Calculated properties

clean Si(001)-(2×1) surface, reaction GeH2(g) → GeH2* (addition to dangling bonds; the Ge atom bridges the two sites) at neighbouring atoms of two dimers in one row (bare Si and bare Si), 2.36 nm² cell by transition-state theory on RPBE//r2SCAN+rVV10 (remark: r2SCAN+rVV10 missed its lab check on barriers; a barrierless path may exist; a lower path may exist; a state with two lone dangling bonds may have a lower, spin-polarized form) → log10[k(400 °C)/s⁻¹], starting from the adsorbed state 6.5, log10[k(600 °C)/s⁻¹], starting from the adsorbed state 7.9, log10[k(800 °C)/s⁻¹], starting from the adsorbed state 8.8, log10[k(1000 °C)/s⁻¹], starting from the adsorbed state 9.5
otherwise H-covered Si(001) with a (2×1) reconstruction, reaction Si3H8(g) → Si2H5* + SiH3* (dissociative adsorption; Si2H5 goes to the Ge atom and SiH3 to the Si atom) at the two atoms of one dimer (bare Si and bare Ge), 2.36 nm² cell by transition-state theory on HSE06-D3(BJ)//r2SCAN+rVV10 (remark: r2SCAN+rVV10 missed its lab check on barriers) → log10[k(800 °C)/s⁻¹], starting from the adsorbed state 10.9, log10[k(1000 °C)/s⁻¹], starting from the adsorbed state 11.2
α-cristobalite SiO2(101) surface with 4.9 single silanol groups/nm², reaction O-H* + SiH2(NHtBu)2 → O-SiH(NHtBu)2* + H2 (first ligand exchange), 1.63 nm² cell by transition-state theory on HSE06-D3(BJ)//r2SCAN+rVV10 with a ωB97M-V cluster correction (remark: r2SCAN+rVV10 missed its lab check on barriers) → base-10 log of the elementary-step rate constant, in s⁻¹, from the adsorbed initial state at 100 °C -8.0, base-10 log of the elementary-step rate constant, in s⁻¹, from the adsorbed initial state at 200 °C -3.6, base-10 log of the elementary-step rate constant, in s⁻¹, from the adsorbed initial state at 300 °C -0.7, base-10 log of the elementary-step rate constant, in s⁻¹, from the adsorbed initial state at 400 °C 1.3